First-principles data

Compound	Symmetry	Case	Functional	Result	measured
Ni3AgCu2Sn2	Cmmm	biaxial ε∥ = +1.6%, (100) plane	PBE	a 7.780 Å; lattice parameter b 14.90 Å; c-axis length 4.040 Å; ρ 9.193 g/cm^3; average nearest-neighbor distance 2.637 Å; d_min(Sn–first shell) 2.611 Å	-
Pd3Ni5Si8	Pm	-1.5% biaxial strain in the (010) plane	PBE	a 7.795 Å; lattice parameter b 3.476 Å; c-axis length 7.824 Å; ρ 6.586 g/cm^3; average nearest-neighbor distance 2.323 Å; d_min(Si–first shell) 2.265 Å	-
TeSe5	C2	biaxial ε∥ = +1%, (010) plane	PBEsol	a 12.77 Å; lattice parameter b 4.030 Å; c-axis length 7.182 Å; ρ 5.641 g/cm^3; average nearest-neighbor distance 2.489 Å; d_min(Se–first shell) 2.441 Å	-
Ta4MoC5	R-3m	-	PBEsol	a 3.130 Å; c-axis length 38.23 Å; ρ 13.52 g/cm^3; average nearest-neighbor distance 2.207 Å	-
BiSbTe3	-	two-dimensional structure	PBEsol	a 4.289 Å; lattice parameter b 7.442 Å; average nearest-neighbor distance 3.013 Å; vertical distance between the top and bottom atoms 7.442 Å; d_min(Bi–first shell) 3.056 Å; longest Bi bond length in the first coordination shell 3.200 Å	-
Ru2GeSi	P2_1	under uniaxial strain of -0.75% in the [010] direction	PBE	a 4.820 Å; lattice parameter b 4.780 Å; c-axis length 4.839 Å; ρ 9.023 g/cm^3; average nearest-neighbor distance 2.426 Å; d_min(Ru–first shell) 2.409 Å	-
HfZrNb2Si4	Pmmm	at 6 GPa	PBEsol	a 3.662 Å; lattice parameter b 4.552 Å; c-axis length 7.529 Å; ρ 7.514 g/cm^3; average nearest-neighbor distance 2.605 Å; d_min(Si–first shell) 2.582 Å	-
ErMn6Ag6	C2/m	-	PBE	a 10.32 Å; lattice parameter b 9.432 Å; c-axis length 5.082 Å; lattice angle β of the conventional cell 118.2 degrees	-
NaBiS2	P4/mmm	-	r2SCAN	a 4.065 Å; c-axis length 5.527 Å; ρ 5.383 g/cm^3; average nearest-neighbor distance 2.763 Å; minimum distance from Bi to any other atom 2.763 Å	-
PdPtTe2	Pmmm	under uniaxial strain of +3% in the [001] direction	PBEsol	a 3.917 Å; lattice parameter b 3.868 Å; ρ 8.747 g/cm^3; average nearest-neighbor distance 2.610 Å; d_min(Pd–first shell) 2.620 Å; longest Pd bond length in the first coordination shell 2.620 Å	-
HfZr3O8	Amm2	under uniaxial strain of +1% in the [100] direction	PBEsol	a 3.615 Å; lattice parameter b 7.112 Å; c-axis length 10.32 Å; ρ 7.260 g/cm^3; average nearest-neighbor distance 2.071 Å; d_min(Hf–first shell) 2.058 Å	-
Mo4S3Se2Te3	Pm	+2% biaxial strain in the (001) plane	PBE+D3(BJ)	a 5.797 Å; lattice parameter b 3.375 Å; c-axis length 12.95 Å; ρ 6.698 g/cm^3; average nearest-neighbor distance 2.505 Å; d_min(S–first shell) 2.394 Å	-
Sr2PtTeO6	I4/m	pressure: 2 GPa	PBE	a 5.730 Å; c-axis length 8.344 Å; ρ 7.201 g/cm^3; average nearest-neighbor distance 2.177 Å; d_min(Sr–first shell) 2.610 Å; longest Sr bond length in the first coordination shell 2.865 Å	-
Ge3Si	Pmn2_1	under uniaxial strain of +1.5% in the [001] direction	PBEsol	a 3.946 Å; lattice parameter b 6.515 Å; c-axis length 6.957 Å; ρ 4.568 g/cm^3; average nearest-neighbor distance 2.416 Å; d_min(Ge–first shell) 2.415 Å	-
Ti3Hg	Pm-3m	-	PBEsol	a 4.077 Å; ρ 8.431 g/cm^3; average nearest-neighbor distance 2.883 Å	a = 4.165 Å (Cu3Au type, high-temperature form)
CaCdCo4O8	F-43m	-	PBE	a 8.468 Å; ρ 5.646 g/cm^3; average nearest-neighbor distance 1.976 Å; d_min(Co–first shell) 1.939 Å; longest Co bond length in the first coordination shell 1.962 Å	-